Simulation summary

DFT (r2SCAN) predicts that La3AsO7 (Cmcm) has a mean Bader basin volume (La) of 18.3 Å³, a mean Bader basin volume (As) of 6.7 Å³ and a mean Bader basin volume (O) of 14.0 Å³. DFT (r2SCAN) predicts that SnCaO3 (Imma) has a mean Bader basin volume (Ca) of 12.0 Å³, a mean Bader basin volume (Sn) of 9.6 Å³ and a mean Bader basin volume (O) of 13.7 Å³. DFT (r2SCAN) gives Co3FeSe4 (Cm) a mean Bader basin volume (Co) of 13.7 Å³, a mean Bader basin volume (Fe) of 11.8 Å³ and a mean Bader basin volume (Se) of 28.9 Å³. DFT (r2SCAN) predicts that ZnNa2Si (Cmcm) has a mean Bader basin volume (Na) of 10.8 Å³, a mean Bader basin volume (Zn) of 26.4 Å³ and a mean Bader basin volume (Si) of 42.3 Å³. r²SCAN+rVV10 gives Gd2RbCsS4 (P-6m2) a mean Bader basin volume (Cs) of 35.2 Å³, a mean Bader basin volume (Rb) of 27.5 Å³, a mean Bader basin volume (Gd) of 16.9 Å³ and a mean Bader basin volume (S) of 32.6 Å³. r²SCAN+rVV10 gives CeK2I2Cl4 (C2/m) a mean Bader basin volume (K) of 22.8 Å³, a mean Bader basin volume (Ce) of 18.3 Å³, a mean Bader basin volume (I) of 51.6 Å³ and a mean Bader basin volume (Cl) of 34.9 Å³. r²SCAN+rVV10 gives Hg2BiLiS4 (I-42m) a mean Bader basin volume (Li) of 3.6 Å³, a mean Bader basin volume (Bi) of 27.7 Å³, a mean Bader basin volume (Hg) of 25.4 Å³ and a mean Bader basin volume (S) of 30.8 Å³. r²SCAN+rVV10 predicts that TaSeS (R3m) has a mean Bader basin volume (Ta) of 13.2 Å³, a mean Bader basin volume (Se) of 25.9 Å³ and a mean Bader basin volume (S) of 23.9 Å³. DFT (r2SCAN) gives Ga5Ni2La (Immm) a mean Bader basin volume (La) of 22.2 Å³, a mean Bader basin volume (Ni) of 14.9 Å³ and a mean Bader basin volume (Ga) of 16.5 Å³. DFT (r2SCAN) gives NbNi12Sn3 (P4/mmm) a mean Bader basin volume (Nb) of 12.2 Å³, a mean Bader basin volume (Ni) of 11.8 Å³ and a mean Bader basin volume (Sn) of 14.8 Å³. DFT (r2SCAN) gives Ru3Ba2B5 (C2) a mean Bader basin volume (Ba) of 23.6 Å³, a mean Bader basin volume (Ru) of 17.6 Å³ and a mean Bader basin volume (B) of 10.3 Å³. r²SCAN+rVV10 gives C16H12I2MnN8 (C2/c) a mean Bader basin volume (Mn) of 12.0 Å³, a mean Bader basin volume (C) of 9.6 Å³, a mean Bader basin volume (N) of 14.6 Å³, a mean Bader basin volume (H) of 6.5 Å³ and a mean Bader basin volume (I) of 54.0 Å³. r²SCAN+rVV10 predicts that KNbOBr2Cl2 (C2) has a mean Bader basin volume (K) of 20.3 Å³, a mean Bader basin volume (Nb) of 10.8 Å³, a mean Bader basin volume (O) of 15.0 Å³, a mean Bader basin volume (Br) of 35.0 Å³ and a mean Bader basin volume (Cl) of 32.1 Å³. r²SCAN+rVV10 predicts that VAgRb2Se4 (Fddd) has a mean Bader basin volume (Rb) of 28.3 Å³, a mean Bader basin volume (Ag) of 22.7 Å³, a mean Bader basin volume (V) of 10.6 Å³ and a mean Bader basin volume (Se) of 37.7 Å³. DFT (r2SCAN) gives AgFeLa2C (P4/mmm) a mean Bader basin volume (La) of 23.0 Å³, a mean Bader basin volume (Fe) of 18.6 Å³, a mean Bader basin volume (Ag) of 30.0 Å³ and a mean Bader basin volume (C) of 14.9 Å³. DFT (r2SCAN) predicts that PtPd3Ni2 (C2/m) has a mean Bader basin volume (Ni) of 10.6 Å³, a mean Bader basin volume (Pd) of 14.9 Å³ and a mean Bader basin volume (Pt) of 16.8 Å³.